Simulation summary

DFT (r2SCAN) predicts that brownmillerite Sr$_2$In$_2$O$_5$ [Ima2] ([001] axis strained uniaxially by +1%) has a maximum first-shell In–neighbour separation r$_{max}$ of 2.257 angstrom and an average lateral strain of -0.276 %.